{"compound": "bond scission in a free Rh(NH₂)₂ molecule to form Rh(NH₂) and NH₂", "method": "CCSD(T)//ωB97X-D3(BJ)", "remark": "not checked against measurements", "bond dissociation energy D_0 [eV]": 3.00}
{"compound": "gas-phase dissociation CuCl(thf) → CuCl + THF", "system": "thf: tetrahydrofuran", "method": "B2GP-PLYP-D3(BJ)//ωB97X-D3(BJ)", "remark": "not checked against measurements", "bond dissociation energy D_0 [eV]": 1.55}
{"compound": "gas-phase dissociation ZnMeI → ZnMe + I", "method": "r2SCAN-D4//ωB97X-D3(BJ)", "remark": "not checked against measurements", "bond dissociation energy D_0 [eV]": 3.46}
{"compound": "the gas-phase dissociation SrI2 → SrI + I", "method": "ωB97M-V//ωB97X-D3(BJ)", "remark": "not checked against measurements", "bond dissociation energy D_0 [eV]": 3.69}